We ran (RPA+rSE)@PBEsol//r2SCAN+rVV10 on the reaction HCl(g) → HCl(surface, split or whole) on Ge(110), each top Ge atom capped by one H, after adsorption of 4.4 HCl nm⁻² (1.36 nm² surface cell) (remark: r2SCAN+rVV10 missed its lab check on metals; a rebuilt layer, which a real surface needn't reach) and found that its cumulative average reaction energy up to this coverage, starting from zero is -0.32 eV.